Computed values

r2SCAN+rVV10 run on Sr3Zr2O7 (I4/mmm) finished: total magnetic moment per atom = 0.0 μ_B/atom
r2SCAN meta-GGA run on PtCeSi₂ (Cmcm, no. 63) finished: formation energy from the elements = -1.1 eV per atom
r2SCAN meta-GGA run on DyAl3 (Pm-3m), (211) surface finished: surface energy γ = 1.2 J/m^2
r2SCAN+D4 run on Sb₄TeS₂ (R-3m, no. 166) finished: calculated density = 5.70 g/cm³, formation energy ΔEcp relative to the most competing phases = 87 meV per atom, Fermi-level density of states = 0.06 per eV per atom